First-principles data

| compound | space group | case | theory | remark | result |
|---|---|---|---|---|---|
| In2PbMnCl6 | R-3 | neutral In vacancy, periodic cell with 30 atoms | r2SCAN | - | theoretical maximum bandgap in the neighbourhood of the Fermi energy 2.450 eV; theoretical E_gap (HOMO-LUMO) 0.000 eV |
| Y2Hf2N3 | C2/m | (010) surface, 5.0 Å film | r2SCAN | - | specific surface energy 2.03 J/m² |
| Ti5Pd | Cmmm | - | HSE06 | doubtful: it includes the strain energy of another functional's geometry | enthalpy of formation -0.16 eV/atom |
| HfZrCoSi2 | I-4m2 | - | SevenNet-l3i5 (machine-learned potential) | - | atomic volume 16.6 Å³/atom |